First-principles data

trigonal CaMg2N2(01-11) in #164 was studied in DFT (r2SCAN) (remark: on (01−11), nearest to Ca and N), where its r2SCAN E_act for surface dissociation of H2 (gas-phase initial state) equals 0.13 eV and its r2SCAN TS energy for H2 dissociation relative to the gas-phase molecule and clean surface equals 0.13 eV.
Within DFT (r2SCAN), rhombohedral TlInSe2 in #166 is found to have a r2SCAN-calculated ε_inf of 11.02.
Within hybrid DFT (HSE06), rhombohedral RbK2Tl2In2I7 in #166 is found to have a theoretical E_gap of 3.0 eV.
tetragonal LiMgOF(110) in #123 was studied in DFT (r2SCAN), where its valence band maximum below the vacuum level equals 4.8 eV.
Within r2SCAN+rVV10, monoclinic Sc5Se5S3 in #4 is found to have a net spin moment of 0.0 μ_B/atom.
Within HSE06, as a correction to r2SCAN+rVV10, rhombohedral ordered Hg0.2Cd0.8Te(11-20) in #160 is found to have an ionization energy of the lowest-energy surface (HSE06) of 5.51 eV and an electron affinity χ calculated with HSE06 of 4.38 eV.
orthorhombic CuNiAsO4 in #63 was studied in r2SCAN+U, where its net spin moment equals 0.0 μ_B/atom.
orthorhombic Ti5NbN4 in #47 was studied in DFT (r2SCAN), where its bulk modulus K equals 223 GPa.
Within derived from HSE06, and from the study of a defect (r2SCAN, against HSE06's band edges, with one trapped carrier's self-interaction removed), a Li_Zn center in orthorhombic Cs2Zn3S4 in #72 is found to have a distance from the dopant's acceptor transition level to the nearer of the VBM and CBM of 0.83 eV.
cubic Ce6TaN8 in #225 was studied in DFT (r2SCAN), where its modulus of rigidity (G) equals 70 GPa and its Young modulus equals 177 GPa.
Within HSE06 (with r2SCAN's spin-orbit coupling added), monoclinic Ac4TeSeS4 in #10 (gap: HSE06, wavelength: 589, thickness: 500) is found to have a theoretical band gap including spin-orbit coupling of 3.05 eV and a theoretical offset of the smallest direct gap above the band gap in the presence of spin-orbit interaction of 0.00 eV.
trigonal Ti4Ir2B3C2 in #164 (no spin) was studied in DFT (r2SCAN), where its V/N equals 11 Å3/atom.
orthorhombic Gd3SiO5N(110) in #36 was studied in DFT (r2SCAN), where its valence band maximum below the vacuum level equals 4.4 eV.
tetragonal Rh3Si in #140 was studied in DFT (r2SCAN), where its E_f equals -0.5 eV/atom.
orthorhombic CdBe2Se3 in #43 was studied in hybrid DFT (HSE06), where its theoretical minimum direct band gap equals 3.34 eV.
NaRhP2O7 in P21/c was studied in r2SCAN+rVV10, where its E_f equals -2.1 eV/atom.
FeNiAl2 in Fm-3m was studied in DFT (r2SCAN), where its bulk modulus K equals 149 GPa.
tetragonal CoTiTa3O10 in #102 was studied in DFT (r2SCAN), where its theoretical E_gap equals 0.5 eV.
monoclinic AlTeF7 in #12 was studied in r2SCAN+rVV10, where its E_f equals -3.0 eV/atom.
Within DFT (r2SCAN), orthorhombic Al4Ge3O12 in #18 (remark: or more) is found to have a highest hole effective mass in any crystal direction of 50 m_0.
Within r2SCAN+rVV10, monoclinic CaMg3In2 in #12 is found to have a V/N of 25 Å3/atom.
Within DFT (r2SCAN), orthorhombic Sn2GeMo3O12 in #62 is found to have a V/N of 17 Å3/atom.
Within DFT (r2SCAN), a He_i center in orthorhombic LuTi5Pt5AuGe6 in #25 is found to have a binding energy for single-He insertion of -0.99 eV, a partial atomic volume of a single added He atom of 2.9 Å^3 and a ΔM_tot of the cell on adding one He atom of 0.00 μ_B.
orthorhombic Sc2Zr17Cu6Ga3Si25S4 in #38 was studied in DFT-LDA, where its density ρ equals 5.63 g/cc, its formation energy ΔEcp relative to the most competing phases equals 25 meV/atom and its electronic DOS g(EF) equals 0.29 per eV per atom.
rhombohedral LaBi8Fe7B16O48 in #148 was studied in a learned potential, on a structure that the potential relaxed and DFT didn't, where its V_MLIP (MLIP-relaxed geometry, not DFT-relaxed) equals 10.93 Å3/atom, its formation energy from a machine-learning potential on its own relaxed structure without DFT relaxation equals -2.162 eV/atom and its ΔE_MLIP vs. competing phases (MLIP-relaxed, not DFT-relaxed) equals 40 meV/atom.
cubic Ba2AlNbO6 in #225 was studied in DFT (r2SCAN), where its EST (hole) equals 0.30 eV and its separation between the STH level and the top of the valence band equals 1.19 eV.
Within r2SCAN+rVV10, monoclinic Bi2CdS4 in #12 is found to have a net spin moment of 0.0 μ_B/atom.
Within DFT (r2SCAN), rhombohedral Ca6Zr7Tc(BO3)14 in #148 (remark: the magnetic order is undecided) is found to have a net spin moment of 0.1 μ_B/atom.
hexagonal Pr4Th3Ni3 in #186 was studied in DFT (r2SCAN), where its V/N equals 27 Å3/atom.
Within DFT (r2SCAN), the (101) surface of LiBaTeF in P4/nmm is found to have a surface energy per unit area of 0.5 J m-2.
Within DFT (r2SCAN), the (111) surface of Fe2GaB2 in Cmmm is found to have a surface energy per unit area of 1.9 J m-2.
monoclinic ordered Sc0.25Ga0.75N(10-1) in #8 was studied in DFT (r2SCAN), where its surface energy per unit area equals 1.7 J m-2.